Computed values

## entrance-channel complex for gas-phase formation of Y(SiClF2)Cl2 from YCl3 and SiF2 by insertion, singlet
ωB97X-D3(BJ) results
entropy at 298 K and 1 bar relative to the separated reactants: -151.8 J/(mol K)
Y-F distance (additional bond between the two reactants): 2.22 Å
Y-F Mayer bond order (additional bond between the two reactants): 0.34
total Hirshfeld charge on the first reactant's atoms: 0.02 e

## the product complex of the gas-phase protolysis MnCp2 + CH3OH → Mn(CH3O)Cp + CpH, sextet
ωB97X-D3(BJ) results
remark: a ground state's spin is unsure
entropy at 298 K and 1 bar relative to the separated reactants: -132.6 J/(mol K)

## gas-phase WH2F4 + SiH4 ligand-exchange product complex before dissociation into WH3F3 and SiH3F, singlet
ωB97X-D3(BJ) results
entropy at 298 K and 1 bar relative to the separated reactants: -125.2 J/(mol K)
total Hirshfeld charge on the first reactant's atoms: -0.18 e

## pre-reaction complex of the gas-phase protolysis AlH(CH3)2 + (CH3)3CNH2 → Al((CH3)3CNH)(CH3)2 + H2, singlet
ωB97X-D3(BJ) results
entropy at 298 K and 1 bar relative to the separated reactants: -176.8 J/(mol K)
total Hirshfeld charge on the first reactant's atoms: -0.33 e

## reactant complex of the gas-phase abstraction Pt(acac)2 + NH2 → Pt(CH3C(O)CHC(CH2)O)(acac) + NH3, doublet; acac: acetylacetonate
ωB97X-D3(BJ) results
entropy at 298 K and 1 bar relative to the separated reactants: -90.7 J/(mol K)
total Hirshfeld charge on the first reactant's atoms: 0.04 e
net spin population on the first reactant's atoms: 0.02

## intermediate in the gas-phase exchange of ligands between Ti(CH3)2Cl2 and Al(CH3)3 to give Ti(CH3)3Cl and Al(CH3)2Cl, singlet, with both the old and the new bonds
ωB97X-D3(BJ) results
entropy at 298 K and 1 bar relative to the separated reactants: -193.1 J/(mol K)
Ti-Al distance (additional bond between the two reactants): 2.76 Å
Ti-Al Mayer bond order (additional bond between the two reactants): 0.17
Ti-C distance (additional bond between the two reactants): 2.95 Å
Ti-C Mayer bond order (additional bond between the two reactants): 0.13
total Hirshfeld charge on the first reactant's atoms: -0.03 e

## precursor complex in the gas-phase ligand metathesis of WHCl5 with BH3 giving WH2Cl4 and BH2Cl, singlet
ωB97X-D3(BJ) results
entropy at 298 K and 1 bar relative to the separated reactants: -134.2 J/(mol K)
total Hirshfeld charge on the first reactant's atoms: 0.32 e

## pre-reaction complex of the gas-phase protolysis TaI5 + CH3CH(CH3)OH → Ta(CH3CH(CH3)O)I4 + HI, singlet
ωB97X-D3(BJ) results
entropy at 298 K and 1 bar relative to the separated reactants: -168.6 J/(mol K)
total Hirshfeld charge on the first reactant's atoms: -0.21 e